Q: What does r2SCAN-D4//ωB97X-D3(BJ) give for the gas-phase dissociative electron attachment e⁻ + Ti(OMe)4(OMe2) → Ti(OMe)3(OMe2)⁻ (as loosely held pieces) + OCH3 (remark: not checked against measurements)?
A: The 0 K thermochemical limit for the reaction is 4.22 eV.

Task: estimate the r2SCAN-D4//ωB97X-D3(BJ) result for the WCl5⁻/WCl5(py) DEA channel (gas phase, intact pyridine as the neutral fragment) (py: pyridine) (remark: not checked against measurements).
Answer: 0 K thermochemical limit for the reaction -1.84 eV

Q: What does ωB97M-V//ωB97X-D3(BJ) give for the dissociative ionization of the gas-phase pyridine adduct WOCl4·py by electron impact into O⁺, neutral WCl4·py and 2 electrons (py: pyridine) (remark: not checked against measurements)?
A: The 0 K thermochemical limit for the reaction is 19.33 eV.

Q: What does B2GP-PLYP-D3(BJ)//ωB97X-D3(BJ) give for the gas-phase dissociative ionization e⁻ + ScCl2(NMe2) → ScCl(NMe2)⁺ + Cl + 2 e⁻ (remark: not checked against measurements)?
A: The 0 K thermochemical limit for the reaction is 11.42 eV.

Q: What does ωB97M-V//ωB97X-D3(BJ) give for the gas-phase dissociative electron attachment e⁻ + MgCp(OSiMe3) → MgCp + OSiMe3⁻ (remark: not checked against measurements)?
A: The 0 K thermochemical limit for the reaction is 2.16 eV.

Q: What does B2GP-PLYP-D3(BJ)//ωB97X-D3(BJ) give for the gas-phase dissociative electron attachment e⁻ + MnCp(CO)(PH3) → Mn(CO)(PH3)⁻ + Cp (remark: not checked against measurements; a ground state's spin is unsure; spin-contaminated)?
A: The 0 K thermochemical limit for the reaction is 3.36 eV.

Q: What does ωB97M-V//ωB97X-D3(BJ) give for the gas-phase dissociative ionization e⁻ + InCl2(iPr-amd) → InCl2⁺ + iPr-amd + 2 e⁻ (iPr-amd: N,N'-diisopropylacetamidinato) (remark: not checked against measurements)?
A: The 0 K thermochemical limit for the reaction is 11.78 eV.

Q: What does ωB97M-V//ωB97X-D3(BJ) give for the gas-phase dissociative electron attachment e⁻ + Co(MeCp)(chd) → Co(chd)⁻ + MeCp (chd: 1,3-cyclohexadiene) (remark: not checked against measurements; the double hybrid and the other functionals disagree; a ground state's spin is unsure)?
A: The 0 K thermochemical limit for the reaction is 3.68 eV.

Q: What does B2GP-PLYP-D3(BJ)//ωB97X-D3(BJ) give for the gas-phase dissociative electron attachment e⁻ + Mg(NHMe)(NEtMe) → Mg(NEtMe) + NHMe⁻ (remark: not checked against measurements)?
A: The 0 K thermochemical limit for the reaction is 2.80 eV.

Task: estimate the ωB97M-V//ωB97X-D3(BJ) result for the gas-phase dissociative ionization e⁻ + Ge(NMe2)2 → Ge(NMe2) + NMe2⁺ (rearranged) + 2 e⁻ (remark: not checked against measurements).
Answer: 0 K thermochemical limit for the reaction 8.63 eV

Q: What does PBE0-D3(BJ)//ωB97X-D3(BJ) give for the gas-phase dissociative electron attachment e⁻ + Ga(NH2)(NHtBu)2 → Ga(NHtBu)2 + NH2⁻ (remark: not checked against measurements)?
A: The 0 K thermochemical limit for the reaction is 3.08 eV.

Q: What does ωB97M-V//ωB97X-D3(BJ) give for the gas-phase dissociative ionization e⁻ + S(NEt2)2 → S(NEt2)⁺ + NEt2 + 2 e⁻ (remark: not checked against measurements)?
A: The 0 K thermochemical limit for the reaction is 9.42 eV.

Q: What does B2GP-PLYP-D3(BJ)//ωB97X-D3(BJ) give for the gas-phase dissociative ionization e⁻ + MnCp(CO)(N2) → MnCp(N2) + CO⁺ + 2 e⁻ (remark: not checked against measurements; a ground state's spin is unsure; spin-contaminated)?
A: The 0 K thermochemical limit for the reaction is 15.38 eV.

Q: What does PBE0-D3(BJ)//ωB97X-D3(BJ) give for the gas-phase ion-pair formation e⁻ + SnH(NMe2)2 → SnH(NMe2)⁻ + NMe2⁺ (rearranged) + e⁻ (remark: not checked against measurements)?
A: The 0 K thermochemical limit for the reaction is 6.22 eV.

Task: estimate the PBE0-D3(BJ)//ωB97X-D3(BJ) result for the gas-phase dissociative electron attachment e⁻ + SeH(OSiMe3) → SeH⁻ + OSiMe3 (remark: not checked against measurements).
Answer: 0 K thermochemical limit for the reaction 0.50 eV

Q: What does r2SCAN-D4//ωB97X-D3(BJ) give for the gas-phase dissociative ionization e⁻ + MgCl(NEtMe) → Mg(NEtMe)⁺ (rearranged) + Cl + 2 e⁻ (remark: not checked against measurements)?
A: The 0 K thermochemical limit for the reaction is 11.49 eV.

Task: estimate the B2GP-PLYP-D3(BJ)//ωB97X-D3(BJ) result for the gas-phase dissociative ionization e⁻ + CrO2(OiPr)2 → CrO(OiPr)2⁺ + O + 2 e⁻ (remark: not checked against measurements; the double hybrid and the other functionals disagree; spin-contaminated).
Answer: 0 K thermochemical limit for the reaction 14.44 eV

Task: estimate the ωB97M-V//ωB97X-D3(BJ) result for the gas-phase dissociative electron attachment e⁻ + Mg(OH)(hfac) → Mg(OH)⁻ + hfac (hfac: hexafluoroacetylacetonato) (remark: not checked against measurements).
Answer: 0 K thermochemical limit for the reaction 4.22 eV

Task: estimate the ωB97M-V//ωB97X-D3(BJ) result for the gas-phase dissociative electron attachment e⁻ + NbF4(OiPr) → NbF4⁻ + OiPr (remark: not checked against measurements).
Answer: 0 K thermochemical limit for the reaction 2.29 eV

Task: estimate the r2SCAN-D4//ωB97X-D3(BJ) result for the gas-phase ion-pair formation e⁻ + FeCpMe(CO)2 → FeCpMe(CO)⁻ + CO⁺ + e⁻ (remark: not checked against measurements; the double hybrid and the other functionals disagree).
Answer: 0 K thermochemical limit for the reaction 14.41 eV

Q: What does ωB97M-V//ωB97X-D3(BJ) give for the gas-phase dissociative ionization e⁻ + Hf(OMe)4(OMe2) → Hf(OMe)4⁺ + Me2O + 2 e⁻ (remark: not checked against measurements)?
A: The 0 K thermochemical limit for the reaction is 9.63 eV.

Task: estimate the CCSD(T)//ωB97X-D3(BJ) result for the gas-phase ion-pair formation e⁻ + Cu(NEt2) → Cu⁻ + NEt2⁺ (rearranged) + e⁻ (remark: not checked against measurements).
Answer: 0 K thermochemical limit for the reaction 6.13 eV

Task: estimate the PBE0-D3(BJ)//ωB97X-D3(BJ) result for the gas-phase dissociative ionization e⁻ + SbMe2(OiPr) → SbMe(OiPr) + CH3⁺ + 2 e⁻ (remark: not checked against measurements).
Answer: 0 K thermochemical limit for the reaction 12.44 eV

Q: What does ωB97M-V//ωB97X-D3(BJ) give for the gas-phase dissociative electron attachment e⁻ + Sc(OH)(OiPr)2 → Sc(OH)(OiPr)⁻ + OiPr (remark: not checked against measurements)?
A: The 0 K thermochemical limit for the reaction is 4.28 eV.

Task: estimate the B2GP-PLYP-D3(BJ)//ωB97X-D3(BJ) result for the gas-phase dissociative electron attachment e⁻ + Mn(EtCp)(OH) → Mn(OH) + EtCp⁻ (remark: not checked against measurements).
Answer: 0 K thermochemical limit for the reaction 1.51 eV

Q: What does ωB97M-V//ωB97X-D3(BJ) give for the gas-phase dissociative ionization e⁻ + Si(GeH3)(NMe2)3 → Si(GeH3)(NMe2)2 + NMe2⁺ (rearranged) + 2 e⁻ (remark: not checked against measurements)?
A: The 0 K thermochemical limit for the reaction is 9.81 eV.

Q: What does CCSD(T)//ωB97X-D3(BJ) give for the gas-phase dissociative electron attachment e⁻ + CrO2H(NMe2) → CrO2(NMe2)⁻ + H (remark: not checked against measurements; some of this molecule's thresholds have a large triples correction)?
A: The 0 K thermochemical limit for the reaction is 0.90 eV.

Q: What does B2GP-PLYP-D3(BJ)//ωB97X-D3(BJ) give for the gas-phase ion-pair formation e⁻ + MnCp(C2H4)(CO)2 → MnCp(CO)2⁻ + C2H4⁺ + e⁻ (remark: not checked against measurements; the double hybrid and the other functionals disagree; spin-contaminated)?
A: The 0 K thermochemical limit for the reaction is 11.63 eV.

Task: estimate the CCSD(T)//ωB97X-D3(BJ) result for the gas-phase dissociative electron attachment e⁻ + PdCp(OH) → Pd(OH)⁻ + Cp (remark: not checked against measurements; a ground state's spin is unsure).
Answer: 0 K thermochemical limit for the reaction 0.93 eV

Task: estimate the CCSD(T)//ωB97X-D3(BJ) result for the gas-phase ion-pair formation e⁻ + SbMe2(NEt2) → SbMe(NEt2)⁺ + CH3⁻ + e⁻ (remark: not checked against measurements).
Answer: 0 K thermochemical limit for the reaction 8.56 eV

Q: What does PBE0-D3(BJ)//ωB97X-D3(BJ) give for the gas-phase dissociative electron attachment e⁻ + Pd(NH2)(hfac) → Pd(hfac) + NH2⁻ (hfac: hexafluoroacetylacetonato) (remark: not checked against measurements)?
A: The 0 K thermochemical limit for the reaction is 1.49 eV.

Q: What does CCSD(T)//ωB97X-D3(BJ) give for dissociative electron capture by gaseous Zr(GeH3)Cl3 to form the ZrCl3⁻ anion and neutral GeH3 (remark: not checked against measurements; a ground state's spin is unsure)?
A: The 0 K thermochemical limit for the reaction is 0.91 eV.